Computed values

Q: What does DFT (r2SCAN) give for a Ga atom (bonded to 4 O; 2.69 Å from the defect) at an O vacancy (charge +2; the missing O was bonded to 2 Ga and 1 Zn; nearest metals Zn at 2.1 Å, Ga at 2.7 Å, Ga at 2.9 Å, Ga at 3.3 Å and Ga at 3.3 Å) in amorphous In-Ga-Zn oxide (In:Ga:Zn = 1:2:1) (remark: not checked against measurements; a learned potential made the glass; includes a lasting rearrangement of the glass; without the cell's charged background, about 0.2 eV higher per unit of positive charge; with the core hole its sign may differ)?
A: The Ga 1s BE shift (initial state only) vs. mean Ga BE of the defect-free film is -0.06 eV and the initial-state Ga 1s core-level binding energy shift relative to the same atom in the defect-free structure is -0.35 eV.

Q: What does r2SCAN-D4/SMD//B3LYP-D4 give for the conversion of HF and Ge(OH)3(SiH3) to GeF(OH)3 and SiH4 in an aqueous medium (1 molar in pure water, molecules treated as undissociated, explicit solvent omitted) (remark: checked against only a few measurements; the continuum hydrates HF too weakly)?
A: The change in Gibbs energy on reaction at 25 °C is -53.0 kJ/mol.

Q: What does harmonic transition-state theory on optB88-vdW//rev-vdW-DF2 give for the reaction SiIOC(CH3)(CHC(CH3)(O))* → SiOC(CH3)(CHC(CH3)(O))* + I* on Co/Si-terminated CoSi(100) (remark: the same calculation in rev-vdW-DF2 missed its lab check on barriers; close to its periodic image, so may depend on the cell's size)?
A: The log₁₀ of the forward rate constant kf (s⁻¹) at 200 °C is 5.4, the log₁₀ of the forward rate constant kf (s⁻¹) at 300 °C is 6.7 and the log₁₀ of the forward rate constant kf (s⁻¹) at 400 °C is 7.6.

Task: estimate the r2SCAN ΔSCF on r2SCAN+rVV10 geometries result for a Ru atom (bonded to 10 C) of intact adsorbed (benzene)(1,3-cyclohexadiene)ruthenium on Ru(0001) slab with an ordered (2×2) overlayer of O adatoms in threefold hcp positions (¼ monolayer) (adsorption density 0.99 nm⁻²) (remark: not checked against measurements; less sure for a transition metal in a compound).
Answer: core-level Ru 3d5/2 binding-energy shift (relative to Ru bonded to 10 C in gaseous Ru(C6H6)(chd), after adding the adsorbate-free surface's work function) -0.18 eV, initial-state part of the Ru 3d5/2 shift (relative to Ru bonded to 10 C in gaseous Ru(C6H6)(chd), after adding the adsorbate-free surface's work function) 1.52 eV and final-state (screening) part of the Ru 3d5/2 shift (relative to Ru bonded to 10 C in gaseous Ru(C6H6)(chd), after adding the adsorbate-free surface's work function) -1.70 eV

Q: What does transition-state theory on optB88-vdW//r2SCAN+rVV10 give for the reaction Hf(NMe2)4 → C8H23HfN4* + H* (by C-H scission; Hf(NMe2)4 = tetrakis(dimethylamido)hafnium) at a full inhibitor layer of butanal (bound by butanal → C4H7O* + ½ H2; 5.9 per nm²) on bare Mo(110) (1.54 nm² cell, gas at 10 Pa) (remark: not checked against measurements; a higher saddle may lie on the way; a product has no bond to the surface, and might desorb; with estimated vibrations)?
A: The log10 of the reverse rate constant in s⁻¹ at 250 °C is -6.8.

Q: What does DFT (r2SCAN) give for an interstitial O atom in beta-Si3N4 (ground-state configuration in each charge state) (remark: not checked against measurements)?
A: The lowest eigenvalue of the elastic dipole tensor in charge state 0 (positive for lattice expansion) is -1.4 eV, the median of the three elastic dipole tensor eigenvalues for the defect with charge 0 (positive when the crystal tends to expand) is 5.8 eV and the highest principal component of the elastic dipole tensor, P_max (charge state 0, positive for expansion of the host) is 8.1 eV.

Q: What does DD-RSH-CAM give for a Zn-for-Ga substitution in β-Ga2O3 (4i site, CN = 4 (O), mean d = 1.85 Å) (remark: a lower state may be missing; this method missed its lab check on levels)?
A: The PL FWHM (300 K, electron capture, initial charge 0) is 0.75 eV.

Task: estimate the r2SCAN+rVV10 result for an interstitial Co atom in zinc-blende AlSb (remark: a lower state may be missing; this charge state isn't settled).
Answer: on-site magnetic moment of Co in the +1 charge state, integrated over the PAW sphere 1.84 μB and on-site magnetic moment of Co in the -2 charge state, integrated over the PAW sphere 0.72 μB

Task: estimate the PBE0-D3(BJ)/SMD//B3LYP-D4 result for the aqueous cleavage of the Al-O bond of Al(OH)2(H2O)-OSi(OH)3 (a cluster model of a silicate of Al) by HF2⁻ with NH4⁺ (with 3 extra waters treated explicitly, 1 mol L⁻¹ preassembled etchant, metal first coordinates the incoming group) (remark: this method missed its lab check; in ωB97M-V/SMD it lies below a neighboring minimum, so is no barrier from that side; includes the metal's uptake of water; the metal may hold too few waters; forms with a further bridge, which can be much lower, were left out).
Answer: Gibbs free energy change at 25 °C on going from the separated reactants to transition state 4 (breaking of the Al-O bond) -46.6 kJ/mol

Q: What does r2SCAN+rVV10//rev-vdW-DF2 give for CH2C(CH)N* → CHC(CH)N* + H* on the Si-terminated CoSi2(111) surface (remark: not checked against measurements)?
A: The ΔrE for separately adsorbed species is 0.43 eV.

Q: What does DFT (LDA) give for TiO2 (rutile) ((100) film strained 25% of the way to the lattice of RhO2, space group Pnnm) (remark: not checked against measurements)?
A: The calculated energy band gap is 1.8 eV.

Q: What does ωB97M-V/SMD//B3LYP-D4 give for the intermediate in the aqueous cleavage of the Si-Br bond of Si(SiH3)3-Br (a cluster model of silicon after a halogen's etch) by water (3 further explicit waters, in pure water, associative path; at this point: adduct)?
A: The bond order (Wiberg) of the Si–Br linkage to the departing fragment is 0.28, the charge of the central Si in Knizia's intrinsic atomic orbital scheme is 0.33 e, the leaving-bromine IAO charge is -0.68 e and the Wiberg bond index (WBI) for the new Si-O bond is 0.47.

Q: What does r2SCAN+rVV10 give for one H2O molecule in glassy Sc2O3 (at rest in the lowest-energy site of one cell, centered 2.3 Å from the nearest atom of the pristine glass, shortest contact H–O 1.46 Å) (remark: a learned potential made the glass; for the intact gas, which may also react with the glass)?
A: The molecular Bader charge is -0.10 e, the largest bond distance within the molecule is 1.048 Å, the greatest distance moved by any atom of the glass is 0.24 Å and the glass strain energy is 0.60 eV.

Q: What does r2SCAN+rVV10 give for the reaction Si-Si + H2 → Si-H + H-Si of one molecule with one Si-Si bond in hydrogenated a-Si containing 10 atomic percent hydrogen (represented by H12Si108) (at one 2.36 Å bond picked as typical, with the attacked Si bonded to 4 Si, and the leaving Si to 4 Si at angles of 88°, 102° and 111° to the bond, in the product) (remark: a learned potential made the glass; other bonds change too)?
A: The q_Bader(attacked Si) is 0.90 e, the Bader charge of the leaving silicon is 0.43 e, the net atomic charge of the molecule's attacking H from Bader analysis is -0.59 e and the Bader charge on the transferred H atom is -0.65 e.

Task: estimate the hybrid DFT (HSE06) result for a Si dangling bond (backed by two Si and one Ge, a centre of the Pb family) near the interface of SiO2 on Si0.5Ge0.5(001) with the in-plane lattice parameter of the Si0.5Ge0.5 fixed to that of Si (0.9 Å deep in Si0.5Ge0.5, measured from interface 1) (remark: one site in one model; this method failed its lab check on Si and SiC).
Answer: defect transition level (0/-1) above EV of Si0.5Ge0.5 0.30 eV

Task: estimate the DFT (LDA) result for Lu-doped layered hexagonal Al0.83Sc0.17N (16.7% of cation sites, layers held flat) (σ = 0, single SQS configuration, Al32Sc8Lu8N48) (remark: not checked against measurements).
Answer: a-axis lattice constant 3.434 Å and c-axis lattice constant 4.313 Å

Q: What does rev-vdW-DF2 give for one tin atom incorporated on the iridium sublattice of IrSi at 0.6 Å below the silicon-terminated (011) face (shortest axis b, longest axis c, tin relaxes out of the lattice site) (remark: metastable, as the impurity lies lower away from the site)?
A: The height of Sn relative to the top atomic plane of the clean surface is 0.91 Å, the Sn displacement from the ideal lattice site is 1.60 Å, the minimum Sn–Ir interatomic distance is 2.68 Å, the minimum Sn–Si interatomic distance is 2.84 Å, the q_Bader(Sn) is 0.56 e and the maximum host-atom displacement is 0.34 Å.

Task: estimate the DFT (r2SCAN) result for interstitial Pd in cubic Y2O3 [Ia-3] (remark: the spin is unsure; a lower state may be missing).
Answer: number of unpaired electrons (q = +4) 0.0, number of unpaired electrons (q = +3) 1, number of unpaired electrons (q = +1) 1, number of unpaired electrons (q = 0) 0.0, number of unpaired electrons (q = -2) 0.0 and number of unpaired electrons (q = -3) 1

Task: estimate the DD-PBE0 on HSE06 geometries result for the N-N pair (N_i–N_i) in 4H-SiC [P63mc] (4H polytype, charge -1, spin 1/2, about C1 symmetry, nucleus: Si with 4 C at 1.85 to 1.90 Å, 2.52 Å from the atom with the most spin) (remark: this charge is never the stable one).
Answer: spin-up minus spin-down electron count in the atom's Voronoi cell 0.057 electrons

Task: estimate the CCSD(T)//ωB97X-D3(BJ) result for electron-impact cracking of NbH4 gas to NbH3⁺ + H + 2e⁻ (remark: not checked against measurements).
Answer: thermodynamic threshold (T = 0 K) 10.78 eV

Q: What does HSE06 on r2SCAN geometries give for a Zn atom (neighbours O at 1.92, 1.93, 1.96 and 2.08 Å; nearest metal Zn at 2.78 Å; 3.02 Å from the defect) at interstitial H (charge 0; as H on metal; nearest metals In at 2.2 Å, Ga at 2.7 Å, Ga at 2.9 Å, Zn at 3.0 Å and Zn at 3.0 Å) in amorphous InGaZnO_x (In/Ga/Zn molar ratio 1/3/2) (remark: a learned potential made the glass; the isotropic part lacks core polarization; this form is never the stable one in HSE06)?
A: The Fermi contact term a_iso for ⁶⁷Zn is -4.3 MHz, the principal ⁶⁷Zn HFCC (smallest in magnitude) is -4.1 MHz, the intermediate-magnitude principal component of the zinc-67 hyperfine interaction is -4.3 MHz and the ⁶⁷Zn hyperfine tensor eigenvalue of greatest magnitude is -4.4 MHz.

Task: estimate the DD-RSH-CAM result for an interstitial O atom in cubic BN (remark: a lower state may be missing; this method missed its lab check).
Answer: highest thermodynamically stable charge state 1 e and minimum stable charge state -2 e

Task: estimate the HISS result for interstitial H near the interface of amorphous HfO2 on amorphous InGa3Zn2O8 (1.4 Å into the amorphous InGa3Zn2O8 from interface 1, bonded to 1 O at charge +1, bonded to 1 In + 1 Zn at charge -1) (remark: one site in one model; includes a wider rearrangement of the stack; the same calculation in HSE06 missed its lab check).
Answer: spacing of the (q/q−1) and (q+1/q) charge transition levels, U_eff = ε(q/q−1) − ε(q+1/q), at q = 0 -4.31 eV

Task: estimate the B2GP-PLYP-D3(BJ)//ωB97X-D3(BJ) result for the gas-phase dissociative electron attachment e⁻ + Mo(OMe)3 → Mo(OMe)2 + OCH3⁻ (remark: not checked against measurements; a ground state's spin is unsure).
Answer: thermodynamic threshold (T = 0 K) 2.46 eV

Q: What does DFT (r2SCAN) give for [0001](10-10) slip in ZnO [P63mc] (interplanar spacing 1.87 Å at the slip plane)?
A: The Burgers vector magnitude of the slip is 5.212 Å.

Task: estimate the DFT (r2SCAN) result for polar orthorhombic (Pca21) ZrO2 with Y on 6.25% of the cation sites and Nb on 6.25% of the cation sites (stress-free, one quasi-random Zr28Y2Nb2O64 cell, uniform polarization reversal with the polar and spacer layers swapping roles) (remark: the same calculation in r2SCAN+rVV10 missed its lab check; real films switch at far lower fields).
Answer: intrinsic coercive field from the maximum slope of the switching path, forward 7.7 MV/cm and theoretical intrinsic coercivity from the steepest slope of the polarization-reversal path, backward 8.9 MV/cm

Q: What does DFT (r2SCAN) give for the shifted (110) antiphase boundary in AlP [F-43m] (laterally displaced from the ideal structure) (remark: not checked against measurements)?
A: The planar fault energy is 688 mJ/m².

Task: estimate the rev-vdW-DF2 result for subsurface interstitial O under the Al/Rh-terminated RhAl(110) surface (the most weakly bound atom of an adsorbed layer of 5.3 O atoms/nm² (4 per cell), with the others left on the surface, most stable site 2.15 to 4.3 Å deep) (remark: this method missed its lab check on pure metals).
Answer: energy with respect to surface-adsorbed O 3.38 eV

Q: What does B2GP-PLYP-D3(BJ)//ωB97X-D3(BJ) give for F atom elimination from RuOF2 upon gas-phase electron capture to leave the RuOF⁻ anion (remark: not checked against measurements; a ground state's spin is unsure)?
A: The thermodynamic threshold (T = 0 K) is 2.40 eV.

Task: estimate the HSE06 on r2SCAN+rVV10 geometries result for rs-Ga0.75Sc0.25N with 25 cation% Al (σ = 0, single SQS configuration, Ga24Sc12Al12N48) (remark: not checked against measurements).
Answer: ΔEv relative to wurtzite (anion alignment) 0.66 eV and CBO with respect to the wurtzite phase (anion-aligned, positive if higher than in wurtzite) -0.28 eV

Task: estimate the r2SCAN+rVV10 result for the reaction BH2* + H* → BH* + H2(g) (elimination from an adsorbed fragment; the group's H leaves with the other site's H) at the two atoms of one dimer (Ge-BH2 and Ge-H) on otherwise hydrogen-covered silicon (001)-(2×1) surface (2.36 nm² surface cell) (remark: not checked against measurements; other bonds change too; the initial surface has a lower form; the surface rearranged as it relaxed).
Answer: reaction energy ΔEr to the isolated products 1.30 eV and reaction energy ΔE before by-product desorption, products adsorbed 1.28 eV

Q: What does ωB97M-V/SMD//B3LYP-D4 with no outer waters give for the [Sn(C2H8N2)(H2O)2]²⁺ complex in water (distorted seesaw, singlet, ligand bound by 2 amine N; ligand, in any protonation state: ethylenediamine)?
A: The Sn IAO atomic charge is 1.14 e, the intrinsic atomic orbital charge on the ethylenediamine ligand is 0.59 e, the IAO group charge averaged over the water ligands is 0.14 e and the intrinsic atomic orbital (IAO) charge of the most positive hydrogen is 0.433 e.